1. a-HfF4, ligand transfer F* + Al(CH3)3 → CH3* + AlF(CH3)2, which hands CH3 to a top Hf atom (originally bonded to 6 F), 1.39 nm² cell: rev-vdW-DF2//r2SCAN+rVV10 (remark: r2SCAN+rVV10 missed its lab check on barriers; a higher saddle may lie on the way; a lower path may exist; one site of one small amorphous model) ΔE‡ relative to the adsorbed state 0.03 eV, ETS − E_separated reactants -1.16 eV, reverse barrier from the adsorbed products 0.18 eV, overall activation energy with desorption included, taken as the largest climb from any state to a later one 1.49 eV
2. InGaZnO4 (P2/m), F on O's site next to interstitial F, Ga and Zn ordered in rows, charge +1, spin 1/2, on the O site with 2 Ga and 2 Zn at a mean 1.99 Å, about C1 symmetry, nucleus: O with 1 Ga at 1.90 Å and 2 Zn at 2.00 to 2.02 Å, 2.29 Å from the atom with the most spin: DD-PBE0 on HSE06 geometries ¹⁷O A_iso -69.8 MHz, b(¹⁷O) in A∥ = a + 2b -74.3 MHz, ¹⁷O nuclear quadrupole coupling e²Qq/h -6.34 MHz, net spin within the atom's Voronoi cell 0.455 electrons
3. model SiOCH: methylated a-SiO2, 2.8 Si-CH3 nm⁻², 1.4 OH nm⁻², B2H6 adsorbed, 1.45 nm² cell, gas at 10 Pa: transition-state theory on ωB97M-V//r2SCAN+rVV10 (remark: not checked against measurements; one patch of a glass that a learned potential made; the slab may have a lower form) log10(equilibrium coverage) of the molecularly adsorbed species at 250 °C, as a fraction of sites and with reactions neglected -6.9
4. hafnium oxide HfO2, oxygen recoil atom, monoclinic baddeleyite structure, axes a < b < c, β = 99°, bonded to 4 Hf, 192-atom cell at 0 K, kicked about 3° off [-100], 43° from pointing at a bonded neighbour, on a line that passes 1.2 Å from the O atom 2.2 Å ahead: r2SCAN molecular dynamics (remark: this method missed its lab check in oxides; may be off, as a trajectory didn't conserve energy well; from the kinematics of one head-on collision with a free atom) minimum xenon ion kinetic energy to reach the recoil threshold for any stable defect 50.9 eV, minimum incident electron energy to transfer the threshold displacement energy (any surviving defect) 128 keV